DFT results

* RuO4* → RuO3* + O* on Ru(0001) precovered with 5.9 NH/nm², A = 1.02 nm²: rev-vdW-DF2 (remark: this method missed its lab check on clean surfaces' barriers; an adsorbed state may be short-lived) energy barrier for the surface reaction from the adsorbed initial state 0.04 eV
* the reaction CH2OH* → CHOH* + H* on Rh(111): rev-vdW-DF2 (remark: this method missed its lab check) energy barrier for the surface reaction from the adsorbed initial state 0.37 eV
* the reaction N2H4* → NH2NH* + H* on Mo(110) precovered with 10.7 F per nm², 1.12 nm² cell: optB88-vdW//rev-vdW-DF2 (remark: the same calculation in rev-vdW-DF2 missed its lab check on clean surfaces' barriers; the layer has a lower arrangement that the search missed; the layer rearranges into a higher form than its reference, and a lower one may exist) energy barrier for the surface reaction from the adsorbed initial state 1.19 eV, reverse E_a relative to isolated adsorbed products 1.81 eV, ΔE_TS relative to the clean surface (gas-phase reference for both) 0.09 eV
* reaction cyclo[CCCHCHCH]* → CHCHCCCH* on Co/Si-terminated CoSi(100) precovered with 16.2 Si per nm², A = 1.17 nm²: rev-vdW-DF2 (remark: this method missed its lab check on clean surfaces' barriers; the surface itself rearranges; the layer rearranges into a lower form than its reference; the barrier may be far too high, as the path may not begin at the reactant's lowest pose; the layer is metastable) energy barrier for the surface reaction from the adsorbed initial state 2.86 eV
* reaction Ir(cyclo[CCH2CH2CHCHCH2CH2CH])(Cp)* → Ir(Cp)* + cyclo[CCH2CH2CHCHCH2CH2CH]* on Ir(211): r²SCAN+rVV10//rev-vdW-DF2 (remark: the same calculation in rev-vdW-DF2 missed its lab check; the barrier may be far too high, as the path may not begin at the reactant's lowest pose) energy barrier for the surface reaction from the adsorbed initial state 0.99 eV
* the reaction SiClF* → SiF* + Cl* on Si-terminated C49-TiSi2(021) (axes a < c < b): r²SCAN+rVV10//rev-vdW-DF2 (remark: the same calculation in rev-vdW-DF2 missed its lab check) energy barrier for the surface reaction from the adsorbed initial state 0.72 eV
* WO2(C2H5)Cl(a) → WO2(C2H4)Cl(a) + H(a) on the W(110) facet: rev-vdW-DF2 (remark: this method missed its lab check) energy barrier for the surface reaction from the adsorbed initial state 0.95 eV